DFT results

Ga2BiSb [I-42d] by r2SCAN → formation energy -0.13 eV per atom
Hg2CuBS4(100) slab [I-4, tetragonal] by r2SCAN → surface energy σ 0.30 J/m^2
NiNb3 [Pm-3n, cubic] by r2SCAN → modulus of rigidity (G) 84 GPa, Young's modulus (Y) 219 GPa
NbCuS2 [P6_3mc, hexagonal] by r2SCAN → magnetic moment 0.00 μB per atom
SnAg2BaS4(010) slab [I222, orthorhombic] by r2SCAN+rVV10 → CBM depth below vacuum (semi-local functional) 4.35 eV, semilocal ionisation potential IP = E_vac − EV 5.07 eV
W2ScCuO8 [P2/c, monoclinic] by r2SCAN → formation energy -2.42 eV per atom
V5CAs3 [P63/mcm] by PBEsol → density 7.32 g/cc, decomposition energy (negative if stable) 67 meV/atom, DOS at the Fermi level 0.88 per eV per atom
WTaB2 [Amm2, orthorhombic] by r2SCAN → density 14.91 g/cc, decomposition energy (negative if stable) -7 meV/atom, cohesive energy 7.72 eV per atom, DOS at the Fermi level 0.33 per eV per atom
HgAg5(131) slab [Cmmm, orthorhombic] by r2SCAN+rVV10 → surface energy σ 1.08 J/m^2
PtBa2O3 [Immm, orthorhombic] by r2SCAN+rVV10 → density 8.23 g/cc, decomposition energy (negative if stable) -8 meV/atom, cohesive energy 5.40 eV per atom
HgSr3O(110) slab [Pm-3m, cubic] by r2SCAN+rVV10 → electron work function 2.60 eV
In32OsAs7P24 [P2, monoclinic] by r2SCAN+rVV10 → density 5.09 g/cc, decomposition energy (negative if stable) 86 meV/atom, cohesive energy 3.39 eV per atom
monoclinic Ga2Se3 by the study of doping limits (r2SCAN+rVV10, against HSE06's band edges) → n-type doping limit below the CBM 0.08 eV, p-type Fermi-level pinning energy above the valence-band maximum -0.08 eV
PbZr2C MAX phase by r2SCAN+rVV10 → volume 18.5 Å^3/atom
spinel Ni2GeO4, neutral v_{Ni} defect, Ni-rich conditions by r2SCAN+U → formation enthalpy 5.00 eV
Zr3Hf(0001) slab [P6_3/mmc, hexagonal] by r2SCAN → surface energy σ 1.82 J/m^2